First-principles data

Within HSE06 ΔSCF on r2SCAN geometries, Ga on the Hf site paired with H at an interstitial site (Ga_{Hf}–H_{i}) in ordered Hf0.5Zr0.5O2 (No. 7) (polar orthorhombic phase, Hf and Zr in alternate (001) planes, charge 0, atom: Ga with 6 O at 1.95 to 2.07 Å, part of the defect) (remark: such values missed their lab check, which had only other elements) is found to have a Ga 2p XPS chemical shift vs. Ga on the Hf site (q = -1) of 0.17 eV.
Within r2SCAN+rVV10 with HSE06 band edges, In on the Sn site (InSn) in alpha-SnO (No. 129) (atoms exchanged with reservoirs of the pure elements) (remark: an unsure finite-size correction; not checked against measurements) is found to have an energy of defect formation with the Fermi level at the gap centre of 0.18 eV and a preferred defect charge q with the electron chemical potential at mid-gap of -1 e.
Within scalar-relativistic r2SCAN, the Sr + In system (two neutral atoms in free space) (lowest electronic state identified) is found to have an energy gap between the two lowest electronic configurations found at 0.7 Å of 0.36 eV, an energy gap between the two lowest electronic configurations found at 0.8 Å of 0.28 eV, an energy gap between the two lowest electronic configurations found at 0.9 Å of 0.43 eV, an energy gap between the two lowest electronic configurations found at 1 Å of 0.43 eV, an energy gap between the two lowest electronic configurations found at 1.1 Å of 0.39 eV and an energy gap between the two lowest electronic configurations found at 1.2 Å of 0.34 eV.
the gas-phase reaction InH2(NEtMe) → InH + HNEtMe was studied in PBE0-D3(BJ), where its absolute wavenumber of the transition state's imaginary normal mode equals 1223 1/cm, its d(In-H) of the breaking bond in the transition state equals 1.771 Å, its d(In-N) of the breaking bond in the transition state equals 2.232 Å and its forming N-H bond length in the transition state equals 1.680 Å.
Within harmonic transition-state theory on optB88-vdW//rev-vdW-DF2, the decomposition of adsorbed SiH2Cl2 to adsorbed SiHCl2 and adsorbed H on silicon-terminated C54 TiSi2(111) with 8.8 preadsorbed bromine atoms per square nanometer (surface cell area 1.36 nm²) (remark: the same calculation in rev-vdW-DF2 missed its lab check on clean surfaces' barriers; the layer has a lower arrangement that the search missed; the surface itself rearranges; counts from the reactant's rearranged layer; the top may be too high, as its layer is in a higher form than the reactant's; the search may have missed a lower arrangement of the layer; may include a further rebuilding of the surface; the layer is metastable) is found to have a log10 of the reactive sticking coefficient at 300 °C, neglecting site blocking by the layer of -16.8.
One impact of a neutral 25 eV Ar atom on p(2×2)-reconstructed Si(100) (initially bare, buckled dimers) after an uptake of 10.2 Cl atoms nm⁻² (incident along the normal, on a line that passes 1.55 Å from Cl 0.7 Å below the top and 1.81 Å from Cl 1.9 Å below the top, slab at 0 K, at the moment of the greatest force on the projectile) was studied in r2SCAN+rVV10 on r2SCAN geometries (remark: not checked against measurements; one trajectory, not a mean), where its potential energy change ΔE_pot from the resting slab and far-off projectile equals 6.92 eV.
Within PBEsol on r2SCAN geometries, Ag on Mo's site at the coherent twin boundary on (112) in Mo (Im-3m) (remark: not checked against measurements) is found to have an E_seg at the site nearest the fault plane, negative for binding of -0.295 eV and a minimum segregation energy among sites near the fault, negative if attractive of -0.387 eV.
The reaction [C11H19O2]* + HfCp(NMe2)3 → NMe2* + [C11H19O2]Hf(C5H5)(NMe2)2 (HfCp(NMe2)3 = (cyclopentadienyl)tris(dimethylamido)hafnium) at a full inhibitor layer of 2,2,6,6-tetramethyl-3,5-heptanedione (enol) (bound by Hthd + NH2* → C11H19O2* + NH3; 1.7 per nm²), less one molecule per cell, on amorphous Si3N4 with 4.3 NH2 and 4.3 NH per nm² (1.16 nm² cell, gas at 10 Pa) was studied in transition-state theory on rev-vdW-DF2//r2SCAN+rVV10 (remark: not checked against measurements; from a constrained structure, not a true saddle; its edge-sharing tetrahedra may be unusually reactive; one patch of a glass that a learned potential made; the final products' energy is unknown; the reference layer relaxed to a lower form; the slab has a lower form; with estimated vibrations), where its common logarithm of the net per-site reaction rate in s⁻¹ at 150 °C, competition from other reactions ignored equals -59.2, its common logarithm of the net per-site reaction rate in s⁻¹ at 250 °C, competition from other reactions ignored equals -48.8 and its common logarithm of the net per-site reaction rate in s⁻¹ at 350 °C, competition from other reactions ignored equals -41.7.
Within PBE0-D3(BJ)/SMD//B3LYP-D4, the aqueous cleavage of the Si-N bond of Si(CH3)2(NH2)-NHSiH3 (a cluster model of SiCN) by water (helped by H3PO4) (3 further explicit waters, etchant at 1 mol/L, an alternative to the lowest path found, associative path) (remark: this method missed its lab check; ωB97M-V's Si-N barriers are far below those from measured etch rates) is found to have a Gibbs free energy barrier at 25 °C (largest rise from the reactants or any preceding minimum) of 48.7 kJ mol⁻¹.
The reaction [C4H12NSi]* + Ru(tmm)(CO)3 → [C4H12NSi]Ru(tmm)(CO)2* + CO (Ru(tmm)(CO)3 = tricarbonyl(trimethylenemethane)ruthenium) at a full inhibitor layer of bis(dimethylamino)dimethylsilane (bound by SiMe2(NMe2)2 + H* → SiC4H12N* + C2H7N; 2.0 per nm²), less one molecule per cell, on amorphous TiO2 with 4.1 OH per nm² (1.46 nm² cell, gas at 10 Pa) was studied in transition-state theory on rev-vdW-DF2//r2SCAN+rVV10 (remark: not checked against measurements; an unconfirmed saddle; one patch of a glass that a learned potential made; with estimated vibrations), where its common logarithm of the net per-site reaction rate in s⁻¹ at 150 °C, competition from other reactions ignored equals -20.2, its common logarithm of the net per-site reaction rate in s⁻¹ at 250 °C, competition from other reactions ignored equals -16.5 and its common logarithm of the net per-site reaction rate in s⁻¹ at 350 °C, competition from other reactions ignored equals -14.0.
the Li + Sr system (two neutral atoms in free space) (head-on impact, CM-frame energies, lowest electronic state obtained) was studied in scalar-relativistic CCSD(T) (remark: not checked against measurements; less sure, as one determinant describes the pair poorly), where its minimum interatomic separation R_min in a collision at 10 eV equals 1.390 Å.
The band of the antisymmetric Si-O stretch of O bonded to two Si (one mode per cell) at the reacting site before the step O-H* + O-SiCl3* → (O)2SiCl2* + HCl (earlier: SiCl4 binds at O-H and loses Cl as HCl) on amorphous SiO2 surface carrying 4.1 × 10¹⁴ OH/cm² (cell area 1.5 nm²) was studied in GGA-PBEsol (remark: such values missed their lab check in r2SCAN+rVV10; one small patch, and a learned potential made the glass), where its harmonic normal-mode frequency equals 1090 1/cm.